First-principles data

hybrid DFT (HSE06) predicts that thallium triiodide (TlI3) (Pnma) has a ΔEf of -0.47 eV per atom. DFT-PBEsol gives substitutional In on the vanadium site (In_{V}) in corundum-type vanadium sesquioxide (1 in 16) (remark: doubtful: the cells may be in different spin or electronic states, so their differences needn't come from the stated change) a spin polarization near the Fermi level of 23.17 % and a net spin magnetic moment per cell of 9.49 μB. r²SCAN+D3(BJ)+SOC gives CdClI (P21/m) a calculated bandgap energy of 2.81 eV. hybrid DFT (HSE06) predicts that substitutional Ga on the Si site (Ga_{Si}) (6-fold site) in Sc3 Si5 (P31m) (1 in 15) has an electronic DOS in a window of about ±0.4 eV centered on the Fermi energy of 0.278 states/eV per atom. SevenNet-0 (machine-learned potential) predicts that substitutional Ni on the Zn site (Ni_{Zn}) in Ga3 V1 Zn3 (R-3m) (1 in 12) has a substitutional energy of -0.36 eV. DFT-PBEsol predicts that VW2Fe4Ga (Pmmm) has a V/N of 12.3 Å^3/atom. DFT-PBEsol predicts that Al1 As4 In5 P2 (P3m1) has a calculated HOMO-LUMO gap of 0.080 eV. DFT (r2SCAN) gives Al1 Ta5 W4 (1 1 0) (P4/mmm) (4.6 Å film) a ⟨dNN⟩ of 2.633 Å, a slab thickness between the outermost nuclei of 3.196 Å and a closest atom–atom distance of 2.583 Å. DFT-PBEsol gives substitutional Nb on the Al site (Nb_{Al}) (6-fold site) in θ-alumina (1 in 12) (remark: doubtful: differences from other cells or methods may come from unequal k-meshes, smearings or other settings) a largest atomic spin magnetic moment of 1.050 μB. HISS gives Ag1 Ga1 O1 S1 (P2_1/c) a calculated bandgap energy of 2.38 eV. LAK predicts that a neutral Rh vacancy (site 2 of 2) in Rh2PtAl (I-4m2) (32-atom cell, from the pure elements) (remark: doubtful: it includes the strain energy of another functional's geometry) has a formation enthalpy of 0.17 eV. DFT-PBEsol predicts that ordered Zn0.125Hg0.875Se0.25Te0.5S0.25 (P1) has an avg. distance from Hg to its 4 NNs of 2.750 Å. DSH gives substitutional Ge on the S site (Ge_{S}) (site 2 of 2) in scandium(III) sulfide (Sc2S3) (Fddd) (1 in 24) a calculated largest energy gap near the Fermi level of 1.213 eV, a calculated HOMO-LUMO gap of 1.213 eV, a net spin magnetic moment per cell of 2 μB and a largest atomic spin magnetic moment of 0.579 μB. When undoped Sc2S3 (Fddd) is measured, the band gap is 2.8 eV. MEAM (force field) predicts that Cu5 Pd7 (1 0 0) (C2/m) (10.8 Å film) has an E_surf of 1.55 J/m^2. DFT (r2SCAN) predicts that substitutional Cd on the In site (Cd_{In}) in rock-salt indium arsenide (1 in 16) (remark: doubtful: this method may have relaxed the cell to another structure than the given one) has a substitutional energy of 0.36 eV. DFT-PBEsol gives As1 Ba1 Ge1 Pd2 (1 0 0) (I4/mmm) (6.6 Å film) a vacuum work function of 3.70 eV. DFT-PBEsol predicts that substitutional Ag on the Sr site (Ag_{Sr}) (site 1 of 2) in Au1 P1 Sr1 (P-6m2) (1 in 12) has a substitutional energy of 3.19 eV. hybrid DFT (HSE06) predicts that Ca3 Hf1 N6 Zr2 (1 0 0) (C2/m) (21.1 Å film) has a ⟨dNN⟩ of 2.264 Å, a slab thickness between the outermost nuclei of 19.08 Å and a closest atom–atom distance of 2.089 Å. DFT-PBEsol gives the (100) surface of BaPtNiAl5 (Imm2) (4.1 Å film) an electronic DOS in a window of about ±0.2 eV centered on the Fermi energy of 0.592 states/eV per atom. DFT (r2SCAN) gives substitutional Li on the Zn site (Li_{Zn}) in Cd2 Pb1 Se4 Zn1 (Cm) (1 in 4) a calculated largest energy gap near the Fermi level of 0.578 eV and a calculated HOMO-LUMO gap of 0.000 eV. DFT (LDA) predicts that substitutional In on the Zn site (In_{Zn}) (next to 4 Se) in ordered Hg0.25Zn0.75Se0.5Te0.5 (P3m1) (1 in 12) (remark: doubtful: it includes the strain energy of another functional's geometry) has a substitutional energy of 0.89 eV. DFT (r2SCAN) predicts that a neutral Pt-on-Ti antisite (Pt_{Ti}) (10-fold site) in Ni1 Pt1 Si2 Ti2 (R3m) (24-atom cell, from the pure elements) has a formation enthalpy of 3.78 eV. MS0 gives the (100) surface of NbRhNi (Amm2) (9.6 Å film) (remark: doubtful: it includes the strain energy of another functional's geometry) an E_surf of 2.55 J/m^2. DFT-PBEsol predicts that the (11-20) surface plane of ruthenium (Ru) (R-3m) (4.0 Å film) has an E_surf of 3.53 J/m^2.